Calculated properties

Crystal	Space group	Case	Method	Reaction energy for hydrolysis to H2S [eV per H₂O]
ZnHf2S4	Fd-3m	anion: S	DFT (r2SCAN)	-1.64
LiBiS2	R-3m	anion: S	DFT (r2SCAN)	-0.02
lithium sulfide	P6_3/mmc	anion: S	HSE06+D3	0.13